First-principles data

Pd(001)/β-silicon nitride-structured Si3N4(0001) interface by r2SCAN+rVV10 (remark: this method failed its lab check) → W_sep 2.29 J/m^2, work of adhesion (capped at twice the metal surface energy) 2.29 J/m^2, contact angle 85 °
Fe(110)/Ta2O5(100) interface by r2SCAN+rVV10 (remark: this method failed a lab check: a work of adhesion's change between two substrates) → W_sep 1.71 J/m^2, work of adhesion (capped at twice the metal surface energy) 1.71 J/m^2, contact angle 113 °
NiSb2(010) [Pnnm]/TiSi2(021) [Cmcm] interface by r2SCAN+rVV10 → W_sep 1.63 J/m^2, smallest cross-interface atomic separation 2.28 angstrom, work function difference (NiSb2 minus TiSi2) -0.28 eV
P63/mmc V2AlC(0001) on C2/c Bi2Ti4O11(201) by r2SCAN+rVV10 (remark: this method failed a lab check: work of separation) → W_sep 2.78 J/m^2
Nd2O2Se(0001) [P-3m1]/Bi2Te2Se(0001) [R-3m] interface by r2SCAN+rVV10 → W_sep 0.30 J/m^2, smallest cross-interface atomic separation 3.17 angstrom, potential step due to the interface dipole 0.00 eV
Fm-3m YSe(100) on Pnma Ni2Si(100) by r2SCAN+rVV10 → W_sep 2.35 J/m^2, smallest cross-interface atomic separation 2.29 angstrom, work function difference (YSe minus Ni2Si) -1.74 eV
AuSn(0001) [P6_3/mmc]/Mg2Ge(111) [Fm-3m] interface by r2SCAN+rVV10 (remark: this method failed a lab check: work of separation) → W_sep 1.49 J/m^2
Y2O3(110) [Ia-3]/SnTe(110) [Fm-3m] interface by r2SCAN+rVV10 → W_sep 0.79 J/m^2, smallest cross-interface atomic separation 2.10 angstrom, potential step due to the interface dipole -1.83 eV